## BOC(CH3)(CHC(CH3)(O))(a) fragmentation to acac(a) + B(a) on (10-11)-oriented ruthenium, acac: acetylacetonate
harmonic transition-state theory on r²SCAN+rVV10//rev-vdW-DF2 results
remark: the same calculation in rev-vdW-DF2 missed its lab check on barriers; the barrier may be too low, as DFT didn't follow the whole path
200 °C forward rate constant, log10(k/s⁻¹): 2.6
300 °C forward rate constant, log10(k/s⁻¹): 4.4
400 °C forward rate constant, log10(k/s⁻¹): 5.6
log10 of the reverse rate constant in s⁻¹ at 300 °C, per site at unit coverages: 2.2

## bare Mo(110) slab, tricarbonyl(cycloheptatriene)molybdenum adsorbed on a full inhibitor layer of butanethiol (bound by BuSH → C4H9S* + ½ H2; 5.9 per nm²), less one molecule per cell,, 1.54 nm² cell
r²SCAN+rVV10 results
shortest distance from the molecule's O to an inhibitor's H: 2.50 Å
z(Mo, precursor) − z(top heavy atom, undisturbed layer): 2.6 Å
Bader charge of the adsorbate: -0.19 e

## e + RuF2 → F + RuF+ + 2e (dissociative ionization, gas phase)
CCSD(T)//ωB97X-D3(BJ) results
remark: not checked against measurements
thermodynamic energy threshold E_thr at 0 K: 13.48 eV

## alpha-Al2O3, F on the O site complexed with N on the O site (FO–NO), in its lowest form at each charge
DD-r²SCAN results
remark: not checked against measurements
defect relaxation volume for q = 0: 3.8 Å3
dE_f/dε for biaxial strain in the (001) plane, tension positive, q = 0: -101 meV/%
rate of change of the formation energy with uniaxial-stress tensile strain along [100], q = 0, lowest value over orientations: -61 meV/%
strain sensitivity of the defect formation energy under [100] uniaxial tensile stress, signed maximum over orientations (q = 0): -8 meV/%

## bare Ru(0001) versus amorphous HfO2 with 6.7 OH per nm², initial uptake of (cyclopentadienyl)tris(dimethylamido)hafnium after the inhibitor 2,2,6,6-tetramethyl-3,5-heptanedione (enol) (100 Pa; a layer with a one-molecule gap in each cell wherever it stays), precursor at 10 Pa
transition-state theory on rev-vdW-DF2//r²SCAN+rVV10 (no better than guessing on published processes) results
remark: this method missed its lab check on sticking probabilities; first steps on ideal surfaces, not a film's selectivity; one patch of a glass that a learned potential made; this approach missed its lab check on selectivity; uptake on Ru(0001) is rough
log10(R_Ru(0001)/R_HfO2) for uptake at 150 °C: 2.4

## the reaction CHC* → CH* + C* on Al/Sc-terminated Al3Sc(111) precovered with 13.8 N per nm², 1.16 nm² cell
rev-vdW-DF2 results
remark: this method missed its lab check on clean surfaces' barriers; the surface itself rearranges; the layer rearranges into a higher form than its reference, and a lower one may exist; an adsorbed state may be short-lived; an adsorbed atom has sunk below the surface; the layer has a lower arrangement that the search missed; the barrier may be too high, as the path starts above the reactants' lowest state; counts from the reactant's rearranged layer; the top may be too high, as its layer is in a higher form than the reactant's; the layer is metastable
E_a of the reverse step, with the products adsorbed apart as the reference: 2.29 eV

## formation of Mo(HBr)(NH)Br* from Mo(NH2)Br2* on the Mo/N-terminated (001) surface of β-Mo2N
RPBE//rev-vdW-DF2 results
remark: this method puts whole depositions too far uphill; the program warned about an electronic state
energy of reaction with all species adsorbed separately: 1.37 eV

## 4H-SiC, Ga on the C site (GaC), on the 2b site with 4 Si neighbours at a mean 1.88 Å
DD-RSH-CAM results
remark: this method missed its lab check on levels
full width at half maximum of the emission band at 300 K for hole capture at charge -1: 0.43 eV

## ZB GaAs, Ir interstitial (Ir_i), net spin 2 μB at charge +1 and 1 μB at charge 0, in a metastable form at charge +1
DFT-HSE06 results
remark: the spin is unsure; such energies were too low in their lab check
vertical luminescence energy for conduction-band electron capture, initial defect charge +1: 0.73 eV
vertical photoionization energy for electron emission from charge state 0: 1.26 eV
vertical luminescence energy for valence-band hole capture, initial defect charge 0: 0.09 eV
vertical absorption energy for exciting a valence band electron to the defect at charge +1: 0.62 eV

## gas-phase reaction Sn(NEt2)4 → SnH(NEt2)3 + EtN=CHMe
PBE0-D3(BJ) results
absolute wavenumber of the transition state's imaginary normal mode: 760 cm-1
breaking C-H bond length in the transition state: 1.783 Å
breaking Sn-N bond length in the transition state: 2.227 Å
length of the incipient Sn-H bond at the first-order saddle point: 1.987 Å

## single copper atom on the (111) face of iridium
transition-state theory on RPBE with r²SCAN+rVV10's prefactor results
remark: the same calculation in r2SCAN+rVV10 missed its lab check on barriers
per-path rate constant for hopping in the lowest-barrier direction at 25 °C: 1.1e+10 s⁻¹
per-path rate constant for hopping in the lowest-barrier direction at 100 °C: 3.3e+10 s⁻¹

## Pt(MeCp)(CH3)3 adsorbed on Pt(111)
rev-vdW-DF2 results
change in zero-point energy upon adsorption: -0.04 eV
q_Bader(ads): 0.37 e
work-function difference between the surface with and without the adsorbate, one adsorbate per 1.69 nm²: -1.56 eV
maximum harmonic vibrational wavenumber of the adsorbate: 3102 cm-1

## Si(100)-(2×1) passivated with one H per dimer atom (two per dimer), etch step (*Si)2(*SiH)GeH + F2(g) → (*Si)(*SiH)GeHF + *SiF (F2 breaking the Ge-Si back bond; Ge in place of the reacting Si atom), 1.18 nm² cell
ωB97M-V//r²SCAN+rVV10 results
remark: not checked against measurements
ΔE_rxn (separated reactants → product): -6.11 eV

## amorphous In-Ga-O with In:Ga = 1:5, O atom (bonded to 3 Ga; 2.83 Å from the defect) at an O vacancy holding one H (charge -1; as H on metal; the missing O was bonded to 3 Ga; nearest metals Ga at 1.8 Å, Ga at 1.9 Å, Ga at 2.2 Å, Ga at 3.3 Å and Ga at 3.9 Å)
DFT-r2SCAN results
remark: not checked against measurements; a learned potential made the glass; metals trap two of the electrons, and in HSE06 such forms are almost never as stable as charge +1; without the cell's charged background, about 0.2 eV higher per unit of positive charge; with the core hole its sign may differ
O 1s binding energy shift in the initial-state approximation, relative to the O mean in the pristine film: -0.65 eV
ΔE_B(O 1s, initial state) with respect to the same site in the defect-free cell: -0.34 eV

## gas-phase dissociative ionization e⁻ + SbH2(SiMe3) → SbH2⁺ + SiMe3 + 2 e⁻
CCSD(T)//ωB97X-D3(BJ) results
remark: not checked against measurements
thermodynamic energy threshold E_thr at 0 K: 11.17 eV

## polar o-Hf0.5Zr0.5O2 co-doped with cation-site Gd (3.12%) and anion-site F (1.56%), stress-free, one quasi-random Zr16Hf15GdO63F cell, single domain, axis 1 the long one and 3 along the polarization as counted from fluorite
DFT-PBEsol results
remark: not checked against measurements
piezoelectric constant e33: -1.43 C/m2
piezoelectric constant e31: -1.53 C/m2
piezoelectric constant e32: -1.58 C/m2
piezoelectric constant e15: -0.24 C/m2
piezoelectric constant e24: 0.72 C/m2